crystal, system, method, remark, result
gaseous Zr(NMe2)(OH)2⁻, "singlet, anion of: (dimethylamido)dihydroxozirconium", ωB97X-D3(BJ), more diffuse functions might bind the anion more, net Hirshfeld charge on the Zr atom -0.03 e; Hirshfeld charge of the dimethylamido group -0.34 e; charge on each hydroxyl ligand (Hirshfeld) -0.32 e
SiGe (F-43m) with P on 3.7% of the Si sites (8.7×10²⁰ cm⁻³), "ordered alloy, periodic array of neutral dopants, at the undoped r2SCAN lattice", r2SCAN, not checked against measurements, average linear lattice expansion if the cell were free to relax -0.057 %; relative change in lattice parameter per unit dopant concentration -0.65 Å³; calculated energy gap change attributable purely to doping-induced lattice strain -0.003 eV